{"compound": "Na2VBr4", "space_group": "Cmmm", "method": "r2SCAN+U+rVV10 shifted to the HSE06 gap", "refractive index for 589 nm light polarised parallel to the a-axis": 1.76, "refractive index nb at 589 nm": 1.77, "nc(589 nm)": 1.79}
{"compound": "C9H11CdClN6O", "space_group": "P-1, no. 2", "method": "r2SCAN+rVV10 shifted to the HSE06 gap", "RI at 589 nm (vibration direction 42° from b)": 1.61, "n(589 nm) at 39° from the a axis": 1.79, "refractive index at 43° from [001] at a wavelength of 589 nm": 1.86}
{"compound": "C12H14N2O10U", "space_group": "P-1, no. 2", "method": "r2SCAN+rVV10 shifted to the HSE06 gap", "RI at 589 nm (vibration direction 38° from b)": 1.65, "refractive index at 36° from [001] at a wavelength of 589 nm": 1.74, "n(589 nm) at 34° from the a axis": 1.83}
{"compound": "EuAsO2Br", "space_group": "P2_1/m, no. 11", "method": "r2SCAN shifted to the HSE06 gap", "refractive index at 589 nm nearly normal to the bc plane": 2.04, "refractive index at 6° from [001] at a wavelength of 589 nm": 2.18, "refractive index nb at 589 nm": 2.26}
{"compound": "Bi2GeS4", "space_group": "R-3m, no. 166", "method": "r2SCAN+rVV10 shifted to the HSE06 gap", "ordinary refractive index at 589 nm": 5.42, "nc(589 nm)": 4.60}
{"compound": "YGaTe3", "space_group": "Ama2, no. 40", "method": "r2SCAN+rVV10 shifted to the HSE06 gap", "refractive index for 589 nm light polarised parallel to the a-axis": 3.51, "refractive index nb at 589 nm": 3.07, "nc(589 nm)": 3.45}
{"compound": "KTbP2O7·2H2O", "space_group": "P2_1/c, no. 14", "method": "r2SCAN shifted to the HSE06 gap", "n(589 nm) at 36° from the a axis": 1.56, "refractive index at 33° from [001] at a wavelength of 589 nm": 1.57, "refractive index nb at 589 nm": 1.57}
{"compound": "KCuUTe3", "space_group": "Cmcm", "method": "r2SCAN+rVV10 shifted to the HSE06 gap", "refractive index for 589 nm light polarised parallel to the a-axis": 3.32, "refractive index nb at 589 nm": 2.76, "nc(589 nm)": 4.30}
{"compound": "C18H10S2", "space_group": "P2_1/c, no. 14", "method": "r2SCAN+rVV10 shifted to the HSE06 gap", "refractive index nb at 589 nm": 1.84, "n(589 nm) at 24° from the a axis": 2.20, "refractive index at 56° from [001] at a wavelength of 589 nm": 2.80}
{"compound": "Li3CuO2F2", "space_group": "Cmmm, no. 65", "method": "r2SCAN shifted to the HSE06 gap", "refractive index for 589 nm light polarised parallel to the a-axis": 1.98, "refractive index nb at 589 nm": 1.56, "nc(589 nm)": 2.23}
{"compound": "BiSiTe3", "space_group": "R-3, no. 148", "method": "r2SCAN shifted to the HSE06 gap + spin-orbit coupling", "ordinary refractive index at 589 nm": 3.76, "nc(589 nm)": 4.60}
{"compound": "Cs2ZrBi2", "space_group": "Ibam, no. 72", "method": "r2SCAN+rVV10 shifted to the HSE06 gap", "refractive index for 589 nm light polarised parallel to the a-axis": 2.69, "refractive index nb at 589 nm": 2.63, "nc(589 nm)": 3.61}
{"compound": "C16H28N2NiO8", "space_group": "P-1, no. 2", "method": "r2SCAN+rVV10 shifted to the HSE06 gap", "RI at 589 nm (vibration direction 34° from b)": 1.58, "n(589 nm) at 22° from the a axis": 1.60, "refractive index at 49° from [001] at a wavelength of 589 nm": 1.65}
{"compound": "ordered Ge0.5Si0.5O2", "space_group": "P3_121, no. 152", "method": "r2SCAN shifted to the HSE06 gap", "ordinary refractive index at 589 nm": 1.60, "nc(589 nm)": 1.61}
{"compound": "BaBe2CdH8", "space_group": "P-3m1, no. 164", "method": "r2SCAN shifted to the HSE06 gap", "ordinary refractive index at 589 nm": 1.87, "nc(589 nm)": 1.91}
{"compound": "KRhBeH6", "space_group": "P312, no. 149", "method": "r2SCAN shifted to the HSE06 gap", "ordinary refractive index at 589 nm": 2.12, "nc(589 nm)": 1.85}
{"compound": "banalsite (Na2BaAl4Si4O16)", "space_group": "Iba2, no. 45", "method": "r2SCAN shifted to the HSE06 gap", "refractive index for 589 nm light polarised parallel to the a-axis": 1.56, "refractive index nb at 589 nm": 1.57, "nc(589 nm)": 1.56, "experimental value": "Na2BaAl4Si4O16 (banalsite, Ibam): refractive index = 1.5695 (at 589 nm, least principal value, natural mineral, near-ideal composition); Na2BaAl4Si4O16 (banalsite, Ibam): refractive index = 1.5695 (at 589 nm, least principal value)"}
{"compound": "K2MnP2S7", "space_group": "P-1, no. 2", "method": "r2SCAN+rVV10 shifted to the HSE06 gap", "refractive index at 33° from [001] at a wavelength of 589 nm": 2.23, "n(589 nm) at 45° from the a axis": 2.53, "RI at 589 nm (vibration direction 48° from b)": 2.66}
{"compound": "KPO2F2", "space_group": "Pnma", "method": "r2SCAN shifted to the HSE06 gap", "refractive index for 589 nm light polarised parallel to the a-axis": 1.43, "refractive index nb at 589 nm": 1.48, "nc(589 nm)": 1.44}
{"compound": "C22H28MnN6O10S2", "space_group": "P-1, no. 2", "method": "r2SCAN+rVV10 shifted to the HSE06 gap", "n(589 nm) at 39° from the a axis": 1.53, "RI at 589 nm (vibration direction 28° from b)": 1.80, "n(589 nm) at 51° from the a axis": 1.91}
{"compound": "PrIn2Cl5", "space_group": "Pnma, no. 62", "method": "r2SCAN+rVV10 shifted to the HSE06 gap", "refractive index for 589 nm light polarised parallel to the a-axis": 2.21, "refractive index nb at 589 nm": 2.23, "nc(589 nm)": 2.19}
{"compound": "RbScSe4", "space_group": "P4/nbm, no. 125", "method": "r2SCAN+rVV10 shifted to the HSE06 gap", "ordinary refractive index at 589 nm": 3.53, "nc(589 nm)": 2.46}
{"compound": "MgCr2O4", "space_group": "Cmcm", "method": "r2SCAN+U shifted to the HSE06 gap", "refractive index for 589 nm light polarised parallel to the a-axis": 2.17, "refractive index nb at 589 nm": 2.15, "nc(589 nm)": 2.15, "experimental value": "MgCr2O4 (Fd-3m): refractive index = 2.08 (at 589 nm); MgCr2O4 (picrochromite, cubic, Fd-3m): refractive index = 2 (at 589 nm)"}
{"compound": "alpha-mercurous molybdate", "method": "r2SCAN+rVV10 shifted to the HSE06 gap", "refractive index nb at 589 nm": 2.47, "n(589 nm) at 29° from the a axis": 2.68, "refractive index at 54° from [001] at a wavelength of 589 nm": 3.08}